| crystal | case | theory | Si-F distance at the transition state (a bond that the reaction forms) [Å] | O-H distance at the transition state (a bond that the reaction forms) [Å] | F-H distance at the transition state (a bond that the reaction breaks) [Å] | Si-O distance at the transition state (a bond that the reaction breaks) [Å] | lower bound on the transition state's imaginary frequency [cm-1] |
|---|---|---|---|---|---|---|---|
| α-cristobalite SiO2(101) surface with 4.9 single silanols/nm² | etch step (*O)3SiCl + HF(g) → (*O)2SiClF + *OH (HF breaking the Si-O back bond), A_cell = 1.63 nm² | r2SCAN+rVV10 | 1.91 | 1.12 | 1.25 | 1.76 | 568 |